Calculated properties

## Sb$_2$Te(0001) contact on SrZn$_2$As$_2$(0001)
r2SCAN+rVV10 with HSE06 band edges results
remark: this method failed a lab check: a barrier's change between two metals on one substrate
Schottky barrier height for electrons: 0.993 eV
Schottky barrier height for holes: 0.0947 eV

## corundum-type Al$_2$O$_3$(11$\bar{2}$0)/Au(111) interface
r2SCAN+rVV10 with HSE06 band edges results
Schottky barrier height for electrons: 3.44 eV
measured: Au on Al2O3 (amorphous): Schottky barrier for electrons 4.1 eV (ALD film on (100) Si, not crystallized, internal photoemission)

## yttrium aluminum oxide Y$_4$Al$_2$O (I4/mmm, no. 139)
r2SCAN results
density: 4.19 g/cm3
E$_{compound}$ − E$_{competing}$ phases: 81 meV/atom
E$_{coh}$ per atom: 4.91 eV atom⁻¹
DOS(E$_F$): 0.33 per eV per atom

## K$_{0.5}$Na$_{0.5}$TaO$_3$/SrZr$_{0.75}$Hf$_{0.25}$O$_3$ heterostructure grown on Ca$_{0.5}$Pb$_{0.5}$HfO$_3$(001)
a dielectric-dependent hybrid + spin-orbit coupling results
valence band offset E$_v$(K$_{0.5}$Na$_{0.5}$TaO$_3$) − E$_v$(SrZr$_{0.75}$Hf$_{0.25}$O$_3$): 0.454 eV
theoretical band gap of K$_{0.5}$Na$_{0.5}$TaO$_3$: 3.73 eV
theoretical band gap of SrZr$_{0.75}$Hf$_{0.25}$O$_3$: 6.01 eV

## Ba$_3$P$_{14}$(011)/WS$_2$(0001) heterojunction
r2SCAN+rVV10 with HSE06 band edges results
valence band offset E$_v$(Ba$_3$P$_{14}$) − E$_v$(WS$_2$): -0.0566 eV
conduction band offset E$_c$(Ba$_3$P$_{14}$) − E$_c$(WS$_2$): 0.874 eV

## Nb$_4$AlC$_3$(0001) on top of CuInO$_2$(11$\bar{2}$0)
r2SCAN+rVV10 results
remark: this method failed a lab check: work of separation
work of separation W$_{sep}$: 2.92 J/m²

## I4/mmm MoSi2(001) on Fm-3m RbF(100)
r2SCAN+rVV10 with HSE06 band edges results
remark: this method failed a lab check: a barrier's change between two metals on one substrate
Schottky barrier height for electrons: 2.75 eV
Schottky barrier height for holes: 4.99 eV

## Fm-3m Au(111) on Fm-3m BaF2(110), fit 3
r2SCAN+rVV10 with HSE06 band edges results
remark: this method failed a lab check: a barrier's change between two metals on one substrate
Schottky barrier height for electrons: 4.59 eV
Schottky barrier height for holes: 4.24 eV